| formula | symmetry | case | theory | remark | total spin magnetic moment of the cell [Bohr magnetons] | maximum spin magnetic moment on a single atom [Bohr magnetons] |
|---|---|---|---|---|---|---|
| In3Ga4P4As3 | R3m | neutral V(Ga) defect (next to 4 As), 42-atom cell | r2SCAN+D3(BJ) | doubtful: the moment doesn't fit the electron count, so bands are partly filled on this k-mesh | 0.556 | 0.052 |
| PdAgO2 | C2/m | neutral Pd vacancy (4-fold site), 24-atom cell | DFT-r2SCAN | doubtful: the moment doesn't fit the electron count, so bands are partly filled on this k-mesh | 1.518 | 0.237 |